Ti2V2Mo3 (space group R-3m); r2SCAN; net magnetization: 0.34 T; spin polarization P at the Fermi energy: -41 %
GaRhNiFe (space group F4̄3m); r2SCAN; net magnetization: 0.96 T; spin polarization P at the Fermi energy: -60 %
Pt₂EuNaP₂ (space group P6₃/mmc); r2SCAN; net magnetization: 0.64 T; spin polarization P at the Fermi energy: 39 %
V₃C₂As (space group P6₃/mmc); r2SCAN; net magnetization: 0.082 T; spin polarization P at the Fermi energy: 12 %
Cu2AlCl6 (space group Ibam); r²SCAN+rVV10; net magnetization: 0.053 T; spin polarization P at the Fermi energy: -100 %
Pu₂US₆ (space group Immm); r2SCAN; net magnetization: 0.57 T; spin polarization P at the Fermi energy: 100 %
Rb2NaAmI6 (space group R-3m); r²SCAN+rVV10; net magnetization: 0.15 T
Y12Fe6Bi (space group Im-3); r2SCAN; net magnetization: 0.21 T; spin polarization P at the Fermi energy: -16 %
C₁₆H₂₈CoN₂O₈ (space group P1̄); r²SCAN+rVV10; net magnetization: 0.082 T
CrSe₃O₉ (space group Cc); r2SCAN; net magnetization: 0.12 T
Pt₆Ni₅ (space group P1); r2SCAN; net magnetization: 0.52 T; spin polarization P at the Fermi energy: -57 %
RhSrO₃ (space group Cmcm); r2SCAN; net magnetization: 0.19 T; spin polarization P at the Fermi energy: -100 %
TiTa4S10 (space group R3m); r²SCAN+rVV10; net magnetization: 0.11 T; spin polarization P at the Fermi energy: -47 %
Ga₂Ru₄MgSc (space group P4/mmm); r2SCAN; net magnetization: 0.18 T; spin polarization P at the Fermi energy: -37 %
RhCaBa₃O₆ (space group R3̄c); r2SCAN; net magnetization: 0.066 T
La3MgN3 (space group P4/mmm); r2SCAN; net magnetization: 0.022 T; spin polarization P at the Fermi energy: -59 %